DFT results

With the study of doping limits (r²SCAN+rVV10, against HSE06's band edges), we obtain for SnGeO<sub>3</sub> (R-3) a p-type doping limit above the valence-band top of -0.23 eV and a n-type doping limit below the conduction-band bottom of 0.32 eV.